ZnNi2In2Rh2SnO12 (R3) by r2SCAN meta-GGA → volume 11.0 Å³/atom
Bi2Ti2O7 (Fd-3m) by DD-r2SCANH with spin-orbit coupling → excess of the least direct gap over the band gap by DD-r2SCANH 0.00 eV
Sn2Mn (No. 140) by r2SCAN meta-GGA → largest atomic moment 3.58 μB, magnetisation 0.00 T, size of the spin polarisation at Fermi level 0.00 %, lead of parallel spins over the best other order -78 meV per magnetic atom; vs experimental value: ordered moment = 2.3 μB (tetragonal, for Mn, neutron diffraction)
OsSi2P4 (Cm), elements: metals by r2SCAN meta-GGA → energy of the cheapest swap of two unlike atoms 3.20 eV
SnRbGeSiP3 (No. 36) by r2SCAN+rVV10 → shear modulus 18 GPa, Young's modulus 46 GPa
Zn2CdMg2S5 (No. 25), carriers: holes by HSE06 with spin-orbit coupling where it matters, averaged at 300 K, over all directions → mean hole mass in HSE06 0.69 mₑ
hexagonal BN by r2SCAN+D4 → barrier to sliding 1.12 meV/Å², barrier to sliding, at the harder gap if there are two 1.12 meV/Å²
Ta4Er3Ho3B20 (No. 191) by DFT-LDA → volume 10.1 Å³/atom
K4TeSe (P4/mmm) by r2SCAN+rVV10 → net moment 0.00 μB/atom
BaSrY26Zn5S23 (P4/mmm) by r2SCAN meta-GGA → volume 22.4 Å³/atom
Pt4SmBa (No. 216), pair: Ba Sm by a learned potential, in random cells that it relaxed and DFT didn't → ordering energy by a learned potential, in cells that it relaxed and DFT didn't -39 meV per atom
Cu9O10 (No. 2) by r2SCAN+U+rVV10 → volume 10.4 Å³/atom
ScIrO4 (P21/c) by HSE06 hybrid DFT → calculated band gap 1.21 eV
InPt2Sc2 (No. 136) by GGA-PBEsol → volume 18.6 Å³/atom
Mo2K2O7 (No. 12) by r2SCAN meta-GGA → energy of formation -2.22 eV/atom
Cd2Cs2O3 (No. 11) by r2SCANh → volume 21.9 Å³/atom